Calculated properties

Formula; Space group; Case; Functional; Remark; Result
Ir(111) with 0.25 ML of O in fcc hollows, (2×2); -; band of the wag of CH2 bonded to two C (2 modes per cell) at the reacting site after the step Ru(EtCp)2 → C14H17Ru* + H* (Ru(EtCp)2 dissociates at a C-H bond of an ethyl's CH3), cell area 1.0 nm²; r2SCAN+rVV10; "such values missed their lab check in r2SCAN+rVV10; the product may have lower forms"; intensity-weighted average harmonic wavenumber 1307 1/cm
α-cristobalite SiO2(101) with 4.9 single silanols per nm²; -; "band of the O-H stretch of weakly hydrogen-bonded OH bonded to Si (the higher in wavenumber of 2 such; 2 modes per cell) at the reacting site before the step O-H* + SiH3(NiPr2) → O-SiH3* + HNiPr2, 1.6 nm² cell"; rev-vdW-DF2; such values missed their lab check in r2SCAN+rVV10; intensity-weighted average harmonic wavenumber 3622 1/cm
otherwise H-covered Si(110); -; band of the bend of SiH bonded to Ge and two Si (2 modes per cell) beside the reacting site before the step SiHCl3(g) → SiHCl2* + Cl* (at two bonded surface atoms (bare Ge and bare Ge)), 1.3 nm² cell; r2SCAN+rVV10; -; "intensity-weighted average harmonic wavenumber 618 1/cm; harmonic band position after H → D exchange 458 1/cm"
bare Mo(110) surface; -; "band of the symmetric Mo-C stretch of CH bonded to two C and Mo (mixed with the symmetric Mo-C stretch of CH bonded to two C and two Mo; one mode per cell) at the reacting site after the step C5H5* → C5H4* + H* (earlier: Cp is adsorbed alone), cell area 1.1 nm²"; rev-vdW-DF2; "such values missed their lab check in r2SCAN+rVV10; the product may have lower forms"; harmonic vibrational frequency 349 1/cm
hydroxylated α-Al2O3(0001) surface with 15.3 bridging OH groups per nm²; -; "band of the bend of OH bonded to two Al (mixed with the bend of OH bonded to two Al and Hf; the highest in wavenumber of 3 such; one mode per cell) at the reacting site before the step O-H* + (O)2HfCl2* → (O)3HfCl* + HCl (earlier: HfCl4 binds at O-H and loses Cl as HCl, then the grafted group loses Cl as HCl to another O-H), cell area 1.4 nm²"; DFT (PBEsol); such values missed their lab check in r2SCAN+rVV10; harmonic vibrational frequency 1039 1/cm
β-Si3N4(0001) with 6.0 NH2 and 6.0 NH per nm²; -; "band of the antisymmetric Si-N stretch of N bonded to Hf and three Si (mixed with the skeletal bend at Si bonded to four N; the higher in wavenumber of 2 such; 4 modes per cell) at the reacting site after the step N-Hf(NH2)(NMe2)2* + NH3 → N-Hf(NH2)2(NMe2)* + HNMe2 (earlier: Hf(NMe2)4 binds at N-H and loses NMe2 as HNMe2, then NH3 replaces the grafted group's NMe2 with NH2, releasing HNMe2), 1.5 nm² cell"; DFT (PBEsol); "such values missed their lab check in r2SCAN+rVV10; another conformer than in r2SCAN+rVV10; the product may have lower forms"; intensity-weighted average harmonic wavenumber 957 1/cm
wurtzite gallium nitride; P63mc, no. 186; Ga-site B paired with Ga-site Be, charge 0, Cs symmetry, local vibrational mode: the 3rd highest of 11; HSE06 at r2SCAN's lattice; may lie within the host's longitudinal optical band; harmonic frequency 793 1/cm
amorphous InGaZnO4 slab bearing 6.9 OH per square nanometer of surface; -; "band of the bend of OH bonded to Ga (the higher in wavenumber of 2 such; one mode per cell) at the reacting site before the step O-H* + O-ZnEt* → (O)2Zn* + C2H6 (earlier: ZnEt2 binds at O-H and loses Et as C2H6), cell area 1.2 nm²"; r2SCAN+rVV10; "such values missed their lab check in r2SCAN+rVV10; one small patch, and a learned potential made the glass"; "harmonic vibrational frequency 972 1/cm; harmonic band position after H → D exchange 725 1/cm"
bare Ru(0001) surface; -; band of the C-H stretch of CH bonded to two C, Pt and Ru (4 modes per cell) at the reacting site after the step Pt(MeCp)Me3 → C9H15Pt* + H* (Pt(MeCp)Me3 dissociates at a C-H bond of the ring's methyl), cell area 1.0 nm²; DFT (PBEsol); "such values missed their lab check in r2SCAN+rVV10; the product may have lower forms"; intensity-weighted average harmonic wavenumber 3096 1/cm
hydroxylated m-HfO2(001) with 7.6 bridging OH/nm²; -; "band of the O-H stretch of hydrogen-bonded OH bonded to two Hf (the higher in wavenumber of 2 such; one mode per cell) at the reacting site after the step O-H* + O-HfCl3* → (O)2HfCl2* + HCl (earlier: HfCl4 binds at O-H and loses Cl as HCl; one surface proton had also moved), cell area 1.1 nm²"; rev-vdW-DF2; "such values missed their lab check in r2SCAN+rVV10; the product may have lower forms"; harmonic vibrational frequency 3166 1/cm
cubic indium oxide; -; In-site Mo paired with interstitial O, charge +1, C1 symmetry, local vibrational mode: the highest of 6, mainly a stretch of Mo-O; HSE06 at r2SCAN's lattice; its lab check passed, but had no case like this; harmonic frequency 870 1/cm